First-principles data

Y2BiO2 [I4/mmm], N substituting for O, 1 in 10
functional: r²SCAN
remark: doubtful
DOS within ~0.4 eV of E$_F$: 0.135 states/eV per atom

Ag$_3$Cu$_2$ [P4/mmm]
functional: EAM (force field)
remark: without LO-TO splitting
maximum zone-center phonon frequency (no LO-TO splitting): 238 cm⁻¹